Calculated properties

The complex formed by the vacancy and As on a lattice site in Si (overall spin moment 1 μB when the defect charge is 0, 0 μB when it is -1) was studied in hybrid DFT (HSE06) (remark: the spin is unsure; such energies were too low in their lab check), where its vertical emission energy for radiative electron capture at charge state 0 equals 0.07 eV, its vertical defect-to-conduction-band transition energy, initial charge -1 equals 0.64 eV, its vertical emission energy for radiative hole capture at charge state -1 equals 0.50 eV and its E_opt (vertical), hole photoionization to the valence band from charge 0 equals 1.07 eV.
the gas-phase dissociative electron attachment e⁻ + CF3COMe → CF3⁻ + CH3CO (parent molecule: 1,1,1-trifluoroacetone) was studied in PBE0-D3(BJ)//ωB97X-D3(BJ) (remark: not checked against measurements), where its thermodynamic threshold (T = 0 K) equals 1.95 eV.
An ordered monolayer of the carboxylic acid C5H10O2 (R-COOH → RCOO* + H*, R = butyl, H* on a surface anion) on bare m-HfO₂(001) surface (2.53 molecules per square nanometre, with 2 in the computational cell) was studied in optB88-vdW on rev-vdW-DF2 geometries (remark: this kind of calculation missed its lab check; such changes were mostly too negative; includes a rearrangement of the surface), where its vacuum level shift ΔE_vac on coating, excluding band bending equals -1.71 eV.
CH₃C(C)CH₃(ads) on Ru(0001) was studied in RPBE//rev-vdW-DF2 (remark: the same calculation in rev-vdW-DF2 missed its lab check), where its formation energy (reference species: CH₄(g), H₂(g)) equals 3.62 eV.
Within HSE06 on r²SCAN geometries, an O atom (bonded to 1 In and 2 Ga at 1.86 to 2.23 Å) in amorphous ternary oxide containing indium and gallium in a mole ratio of 1 to 1 (defect-free quenched configuration #4) (remark: such values missed their lab check; a learned potential made the glass) is found to have a ¹⁷O QCC (C_Q) of 5.91 MHz.
Within ωB97M-V/SMD//B3LYP-D4, the aqueous cleavage of the Si-O bond of Si(OH)F2-OSiH3 (a cluster model of SiO2) by H2SO4 (3 further explicit waters, etchant at 1 mol/L, its parts already together, associative path) (remark: this method missed its lab check; the change with temperature is unreliable) is found to have an effective activation Gibbs energy at 80 °C (maximum rise above the lowest preceding minimum, reactants included) of 80.7 kJ mol⁻¹, a base-10 logarithm of the per-bond Eyring rate in s⁻¹ at 80 °C and a pre-associated etchant concentration of 1 mol L⁻¹ of 0.9, an effective activation Gibbs energy at 160 °C (maximum rise above the lowest preceding minimum, reactants included) of 96.8 kJ mol⁻¹ and a base-10 logarithm of the per-bond Eyring rate in s⁻¹ at 160 °C and a pre-associated etchant concentration of 1 mol L⁻¹ of 1.3.
A Zn atom (bonded to 4 O at 1.93 to 2.12 Å) in amorphous InGaZnO4 (cooled at 270 K/ps) (defect-free, quenched sample 6) was studied in DFT (r2SCAN) (remark: such values missed their lab check; a learned potential made the glass), where its ⁶⁷Zn quadrupolar coupling constant C_Q equals 24.9 MHz and its EFG asymmetry parameter η equals 0.38.
Within r²SCAN with spin–orbit coupling + Boltzmann transport with a constant mean free path, Lu3Cu3Ga8 (Immm) (r2SCAN structure, axes a < b < c) (remark: the same calculation in r2SCAN missed its lab check; the mean Hall coefficient's sign depends on the scattering that is assumed) is found to have an ordinary Hall coefficient for B ∥ a and ωcτ ≪ 1 at 295 K (RH < 0 for electrons) of -2.04 ×10⁻¹⁰ m³/C, an ordinary Hall coefficient R0 at 295 K in a weak field parallel to b (negative for electron-like carriers) of -3.40 ×10⁻¹⁰ m³/C, an ordinary part of the weak-field Hall coefficient at 295 K for H//c (RH < 0 if electron-like) of 1.76 ×10⁻¹⁰ m³/C and an ordinary RH at 295 K (low-field limit, directional average, negative if electron-like) of -1.23 ×10⁻¹⁰ m³/C.